First-principles data

Formula	Case	Functional	Remark	Result
amorphous indium gallium zinc oxide with an atomic ratio of In:Ga:Zn = 1:4:1	O atom (bonded to 2 In and 1 Ga; to 3 In and 1 Ga without the defect; 2.58 Å from the defect) at interstitial H (charge -1; as a hydroxyl; nearest metals Ga at 2.5 Å, Zn at 2.7 Å, In at 2.7 Å, Ga at 3.0 Å and In at 3.0 Å)	r2SCAN	such values missed their lab check; a learned potential made the glass; it may ionize in a larger cell; metals trap two of the electrons, and in HSE06 such forms are almost never as stable as charge +1; includes a lasting rearrangement of the glass	¹⁷O QCC (C_Q) 3.98 MHz; η (EFG) 0.27
amorphous ternary oxide containing indium and gallium in a mole ratio of 1 to 1	O atom (bonded to 3 In; 2.55 Å from the defect) at an O vacancy holding one H (charge -1; as H on metal; the missing O was bonded to 1 In and 2 Ga; nearest metals Ga at 1.6 Å, Ga at 1.6 Å, In at 2.3 Å, In at 3.4 Å and Ga at 3.6 Å)	r2SCAN	such values missed their lab check; a learned potential made the glass; metals trap two of the electrons, and in HSE06 such forms are almost never as stable as charge +1	¹⁷O QCC (C_Q) 3.53 MHz; η (EFG) 0.68
amorphous In-Ga-Zn oxide (In:Ga:Zn = 1:3:6)	O atom (bonded to 2 Ga and 1 Zn at 1.84 to 1.99 Å), defect-free, quenched sample 8	r2SCAN with semicore states	such values missed their lab check; a learned potential made the glass	¹⁷O QCC (C_Q) 5.29 MHz
amorphous ternary oxide containing indium and gallium in a mole ratio of 1 to 2	O atom (bonded to 2 In and 2 Ga at 1.94 to 2.23 Å), defect-free, melt-quenched sample 4	LAK on r2SCAN geometries	such values missed their lab check; a learned potential made the glass	¹⁷O QCC (C_Q) -2.71 MHz
amorphous ternary oxide containing indium and gallium in a mole ratio of 3 to 1	O atom (bonded to 2 In and 1 Ga; 2.25 Å from the defect) at an O vacancy holding one H (charge -1; as H on metal; the missing O was bonded to 3 In and 1 Ga; nearest metals In at 1.9 Å, In at 2.0 Å, Ga at 2.1 Å, In at 2.7 Å and Ga at 3.7 Å)	r2SCAN	such values missed their lab check; a learned potential made the glass; it may ionize in a larger cell; metals trap two of the electrons, and in HSE06 such forms are almost never as stable as charge +1	¹⁷O QCC (C_Q) 6.12 MHz; η (EFG) 0.30
amorphous ternary oxide containing indium and zinc in a mole ratio of 1 to 2	O atom (bonded to 4 Zn; 3.90 Å from the defect) at interstitial H (charge -1; as H on metal; nearest metals Zn at 1.7 Å, Zn at 1.7 Å, Zn at 2.6 Å, Zn at 2.7 Å and Zn at 2.9 Å)	LAK on r2SCAN geometries	such values missed their lab check; a learned potential made the glass; usually not the lowest form at this charge; includes a lasting rearrangement of the glass	¹⁷O QCC (C_Q) 1.08 MHz
amorphous ternary oxide containing gallium and zinc in a mole ratio of 5 to 1	O atom (bonded to 2 Ga and 1 Zn; 3.09 Å from the defect) at interstitial H (charge -1; as H on metal; nearest metals Ga at 1.6 Å, Ga at 2.7 Å, Ga at 3.2 Å, Ga at 3.2 Å and Zn at 3.4 Å)	LAK on r2SCAN geometries	such values missed their lab check; a learned potential made the glass; usually not the lowest form at this charge; includes a lasting rearrangement of the glass	¹⁷O QCC (C_Q) 5.73 MHz
amorphous Ga-Zn oxide (Ga:Zn = 1:5)	O atom (of a hydroxyl; neighbours Zn at 2.16 Å (which has 4 O), Zn at 2.19 Å (4 O), Zn at 2.19 Å (4 O); H at 0.974 Å; 0.97 Å from the defect) at interstitial H (charge -1; as a hydroxyl; nearest metals Zn at 2.3 Å, Zn at 2.5 Å, Zn at 2.8 Å, Zn at 3.0 Å and Zn at 3.4 Å)	HSE06 on r2SCAN geometries	such values missed their lab check; a learned potential made the glass; metals trap two of the electrons, and in HSE06 such forms are almost never as stable as charge +1; includes a lasting rearrangement of the glass	¹⁷O QCC (C_Q) -5.62 MHz; η (EFG) 0.31
amorphous ternary oxide containing gallium and zinc in a mole ratio of 1 to 2	O atom (bonded to 2 Ga and 1 Zn; 3.59 Å from the defect) at an O vacancy (charge 0; the missing O was bonded to 2 Ga and 2 Zn; nearest metals Ga at 1.5 Å, Zn at 1.5 Å, Ga at 1.9 Å, Zn at 2.9 Å and Ga at 3.5 Å)	LAK on r2SCAN geometries	such values missed their lab check; a learned potential made the glass	¹⁷O QCC (C_Q) -3.62 MHz
amorphous ternary oxide containing indium and gallium in a mole ratio of 2 to 1	O atom (bonded to 3 In and 1 Ga at 1.85 to 2.36 Å) (the higher in coupling of 2 such), defect-free, melt-quenched sample 3	r2SCAN with semicore states	such values missed their lab check; a learned potential made the glass; the sign means little, as η is near 1	¹⁷O QCC (C_Q) 1.66 MHz
amorphous ternary oxide containing indium and zinc in a mole ratio of 5 to 1	O atom (bonded to 4 In; 3.26 Å from the defect) at an O vacancy (charge 0; the missing O was bonded to 3 In; nearest metals In at 2.3 Å, In at 2.3 Å, In at 2.4 Å, In at 2.8 Å and In at 3.2 Å)	r2SCAN	such values missed their lab check; a learned potential made the glass	¹⁷O QCC (C_Q) 1.85 MHz; η (EFG) 0.60
am-In2O3	O atom (of a hydroxyl; neighbours In at 2.11 Å (which has 5 O), In at 2.25 Å (4 O), In at 2.46 Å (5 O); H at 1.027 Å; 1.03 Å from the defect) at interstitial H (charge -1; as a hydroxyl; nearest metals In at 2.5 Å, In at 2.7 Å, In at 2.8 Å, In at 2.9 Å and In at 2.9 Å)	r2SCAN	such values missed their lab check; a learned potential made the glass; it may ionize in a larger cell; metals trap two of the electrons, and in HSE06 such forms are almost never as stable as charge +1; includes a lasting rearrangement of the glass; the sign means little, as η is near 1	¹⁷O QCC (C_Q) -3.09 MHz; η (EFG) 0.94
amorphous ternary oxide containing indium and zinc in a mole ratio of 2 to 1	O atom (bonded to 2 In and 2 Zn; 2.72 Å from the defect) at an O vacancy (charge +2; the missing O was bonded to 3 In; nearest metals In at 2.4 Å, In at 2.5 Å, Zn at 2.8 Å, In at 3.2 Å and In at 3.4 Å)	HSE06 on r2SCAN geometries	such values missed their lab check; a learned potential made the glass	¹⁷O QCC (C_Q) 4.04 MHz
amorphous In-Ga-Zn oxide (In:Ga:Zn = 2:1:1)	O atom (bonded to 2 In and 1 Ga; 3.60 Å from the defect) at an O vacancy holding one H (charge -1; as H on metal; the missing O was bonded to 1 In, 1 Ga and 1 Zn; nearest metals Ga at 1.5 Å, In at 1.8 Å, Zn at 2.1 Å, In at 3.6 Å and In at 3.6 Å)	HSE06 on r2SCAN geometries	such values missed their lab check; a learned potential made the glass; it may ionize in a larger cell; metals trap two of the electrons, and in HSE06 such forms are almost never as stable as charge +1	¹⁷O QCC (C_Q) 5.23 MHz
amorphous ternary oxide containing gallium and zinc in a mole ratio of 2 to 1	O atom (bonded to 2 Ga and 2 Zn; 3.72 Å from the defect) at an O vacancy with one H 3.5 Å away (charge -1; as H on metal; the missing O was bonded to 2 Ga and 1 Zn; the metals nearest to the vacant site are Ga at 1.3 Å, Ga at 1.8 Å, Zn at 2.1 Å, Ga at 3.2 Å and Ga at 3.5 Å)	LAK on r2SCAN geometries	such values missed their lab check; a learned potential made the glass; metals trap two of the electrons	¹⁷O QCC (C_Q) 5.21 MHz
amorphous indium gallium zinc oxide with an atomic ratio of In:Ga:Zn = 2:1:3	O atom (bonded to 2 In, 1 Ga and 1 Zn; 3.38 Å from the defect) at interstitial H (charge +1; as a hydroxyl; nearest metals Ga at 2.4 Å, Zn at 2.6 Å, Zn at 2.7 Å, In at 2.7 Å and Ga at 3.0 Å)	r2SCAN	such values missed their lab check; a learned potential made the glass	¹⁷O QCC (C_Q) 2.80 MHz; η (EFG) 0.78
amorphous ternary oxide containing gallium and zinc in a mole ratio of 1 to 1	O atom (bonded to 2 Ga and 1 Zn; to 3 Ga and 1 Zn without the defect; 2.84 Å from the defect) at interstitial H (charge -1; as a hydroxyl; nearest metals Ga at 2.5 Å, Zn at 2.6 Å, Zn at 2.7 Å, Ga at 2.7 Å and Ga at 3.6 Å)	LAK on r2SCAN geometries	such values missed their lab check; a learned potential made the glass; metals trap two of the electrons; includes a lasting rearrangement of the glass	¹⁷O QCC (C_Q) 4.78 MHz
amorphous indium gallium zinc oxide with an atomic ratio of In:Ga:Zn = 1:1:2	O atom (bonded to 2 In and 2 Zn; 3.26 Å from the defect) at interstitial H (charge +1; as a hydroxyl; nearest metals Zn at 2.5 Å, Zn at 2.5 Å, In at 2.7 Å, In at 2.7 Å and In at 2.7 Å)	r2SCAN	such values missed their lab check; a learned potential made the glass; includes a lasting rearrangement of the glass	¹⁷O QCC (C_Q) -2.63 MHz; η (EFG) 0.88
amorphous indium gallium zinc oxide with an atomic ratio of In:Ga:Zn = 1:2:1	O atom (bonded to 1 In and 2 Ga; 3.15 Å from the defect) at an O vacancy holding one H (charge +1; as H on metal; the missing O was bonded to 1 In, 1 Ga and 1 Zn; nearest metals Zn at 2.0 Å, Ga at 2.0 Å, In at 2.9 Å, Ga at 3.1 Å and Ga at 3.2 Å)	HSE06 on r2SCAN geometries	such values missed their lab check; a learned potential made the glass	¹⁷O QCC (C_Q) 6.67 MHz
amorphous indium gallium zinc oxide with an atomic ratio of In:Ga:Zn = 4:1:1	O atom (bonded to 3 In at 2.08 Å), defect-free, melt-quenched sample 7	r2SCAN with semicore states	such values missed their lab check; a learned potential made the glass	¹⁷O QCC (C_Q) 5.63 MHz
low-density amorphous InGaZnO4 (4.75 g/cm³)	O atom (bonded to 2 In and 1 Ga; 3.39 Å from the defect) at an O vacancy (charge 0; the missing O was bonded to 2 In and 1 Ga; nearest metals Ga at 1.4 Å, In at 2.0 Å, In at 2.0 Å, Ga at 3.1 Å and Zn at 3.1 Å)	HSE06 on r2SCAN geometries	such values missed their lab check; a learned potential made the glass	¹⁷O QCC (C_Q) 4.53 MHz
amorphous indium gallium zinc oxide with an atomic ratio of In:Ga:Zn = 2:3:1	O atom (bonded to 2 Ga and 1 Zn; 3.35 Å from the defect) at interstitial H (charge -1; as H on metal; nearest metals Zn at 1.7 Å, Ga at 2.0 Å, In at 2.2 Å, In at 2.3 Å and Zn at 2.9 Å)	r2SCAN	such values missed their lab check; a learned potential made the glass; usually not the lowest form at this charge	¹⁷O QCC (C_Q) 4.68 MHz; η (EFG) 0.88
amorphous indium gallium zinc oxide with an atomic ratio of In:Ga:Zn = 3:1:1	O atom (bonded to 4 In; 3.43 Å from the defect) at interstitial H (charge -1; as a hydroxyl; nearest metals In at 2.6 Å, Zn at 2.8 Å, In at 2.8 Å, In at 2.9 Å and In at 3.0 Å)	HSE06 on r2SCAN geometries	such values missed their lab check; a learned potential made the glass; it may ionize in a larger cell; metals trap two of the electrons, and in HSE06 such forms are almost never as stable as charge +1; includes a lasting rearrangement of the glass; the sign means little, as η is near 1	¹⁷O QCC (C_Q) 2.04 MHz
amorphous indium gallium zinc oxide with an atomic ratio of In:Ga:Zn = 2:1:2	O atom (bonded to 2 In and 1 Ga; 3.27 Å from the defect) at interstitial H (charge +1; as a hydroxyl; nearest metals Zn at 2.4 Å, In at 2.7 Å, In at 2.7 Å, In at 2.8 Å and Zn at 2.9 Å)	HSE06 on r2SCAN geometries	such values missed their lab check; a learned potential made the glass	¹⁷O QCC (C_Q) 5.16 MHz